compound, functional, remark, result
monoclinic BiO₂(100) deposited on tetragonal CuBSe₂(101), r2SCAN+rVV10, -, interface separation energy 1.09 J/m^2; minimum interfacial distance 1.84 Å; interface dipole potential 0.03 eV
P3121 Te(10-10) on R-3m RbSmO2(0001), r2SCAN+rVV10, -, interface separation energy 0.35 J/m^2; minimum interfacial distance 3.67 Å; interface dipole potential 2.70 eV
hexagonal NbSi₂(0001) deposited on cubic FeNi₃(111), r2SCAN+rVV10, -, interface separation energy 4.63 J/m^2; minimum interfacial distance 2.30 Å; work function difference (film minus the substrate) -0.96 eV
orthorhombic CuTe(001) deposited on orthorhombic Ru₄Si₃(001), r2SCAN+rVV10, -, interface separation energy 1.28 J/m^2; minimum interfacial distance 2.61 Å; work function difference (film minus the substrate) -0.03 eV
L10 MnPt(101) deposited on orthorhombic BeSiN₂(100), r2SCAN+rVV10, this method failed a lab check: work of separation, interface separation energy 3.17 J/m^2
rock-salt PaN(110) deposited on cubic CdS(110), r2SCAN+rVV10, this method failed a lab check: work of separation, interface separation energy 1.68 J/m^2
K(110) on Ti-ended Ti2AlC(0001) (211 MAX structure), r2SCAN+rVV10, -, work of interfacial separation per unit area 1.06 J/m^2; work of adhesion Wad (at most 2γ_metal) 0.26 J/m^2; wetting angle 0 deg; interface distance d_int 3.35 Å
Pm-3m MgAg(110) on P63/mmc Li3P(0001), r2SCAN+rVV10, this method failed a lab check: work of separation, interface separation energy 0.63 J/m^2
monoclinic Pt₅Se₄(10-2) deposited on hexagonal FeSn(10-10), r2SCAN+rVV10, -, interface separation energy 1.51 J/m^2; minimum interfacial distance 2.42 Å; work function difference (film minus the substrate) 0.84 eV
Na(110) on top of TiO2-terminated SrTiO₃(001), r2SCAN+rVV10, this method failed a lab check: a work of adhesion's change between two substrates, work of interfacial separation per unit area 1.47 J/m^2; work of adhesion Wad (at most 2γ_metal) 0.53 J/m^2; wetting angle 0 deg
In(101) on top of B-terminated MgB₂(0001), r2SCAN+rVV10, -, work of interfacial separation per unit area 2.34 J/m^2; work of adhesion Wad (at most 2γ_metal) 1.03 J/m^2; wetting angle 0 deg; interface distance d_int 2.20 Å
monoclinic As₂Te₃(201) deposited on tetragonal CuInSe₂(110), r2SCAN+rVV10, -, interface separation energy 0.29 J/m^2; minimum interfacial distance 2.89 Å; interface dipole potential -0.70 eV
CuAu(101) on top of Mo₂C(110), r2SCAN+rVV10, -, work of interfacial separation per unit area 3.23 J/m^2; work of adhesion Wad (at most 2γ_metal) 2.81 J/m^2; wetting angle 0 deg; interface distance d_int 1.83 Å
K(110) on top of Pb-terminated PbTiO₃(100), r2SCAN+rVV10, this method failed its lab check, work of interfacial separation per unit area 0.50 J/m^2; work of adhesion Wad (at most 2γ_metal) 0.26 J/m^2; wetting angle 0 deg
Au(111) on top of Pt-terminated PtCoO₂(0001), r2SCAN+rVV10, -, work of interfacial separation per unit area 3.76 J/m^2; wetting angle 0 deg; interface distance d_int 2.44 Å
Tl(0001) on top of Ta₂C(01−12), r2SCAN+rVV10, -, work of interfacial separation per unit area 2.20 J/m^2; work of adhesion Wad (at most 2γ_metal) 0.94 J/m^2; wetting angle 0 deg; interface distance d_int 1.93 Å
orthorhombic SrBi₂Ta₂O₉(100) deposited on perovskite NdScO₃(101), r2SCAN+rVV10, -, interface separation energy 2.11 J/m^2; minimum interfacial distance 2.16 Å; interface dipole potential 2.41 eV
F-43m ZnS(110) on Immm K2PtS2(011), r2SCAN+rVV10, -, interface separation energy 0.36 J/m^2; minimum interfacial distance 2.42 Å; interface dipole potential 1.77 eV
cubic TiW(100) [bcc (100)] deposited on fcc Al(100), r2SCAN+rVV10, -, interface separation energy 3.65 J/m^2; minimum interfacial distance 2.67 Å; work function difference (film minus the substrate) -0.47 eV
cubic Yb(100) deposited on orthorhombic Ir₃Si₄(100), r2SCAN+rVV10, -, interface separation energy 2.81 J/m^2; minimum interfacial distance 2.83 Å; work function difference (film minus the substrate) -2.05 eV
InSe(0001) [P6₃/mmc] deposited on cubic Y₂O₃(110), r2SCAN+rVV10, -, interface separation energy 0.38 J/m^2; minimum interfacial distance 2.97 Å; interface dipole potential 0.35 eV
monoclinic MgWO₄(11-1) deposited on chalcopyrite AgInTe₂(001), r2SCAN+rVV10, -, interface separation energy 0.27 J/m^2; minimum interfacial distance 2.37 Å; interface dipole potential 0.40 eV
Ta(110) on CoSi(001) (FeSi structure), r2SCAN+rVV10, this method failed its lab check, work of interfacial separation per unit area 4.60 J/m^2; work of adhesion Wad (at most 2γ_metal) 4.60 J/m^2; wetting angle 53 deg
tetragonal BiOBr(001) deposited on defect chalcopyrite ZnIn₂Se₄(100), r2SCAN+rVV10, -, interface separation energy 0.19 J/m^2; minimum interfacial distance 3.57 Å; interface dipole potential 0.33 eV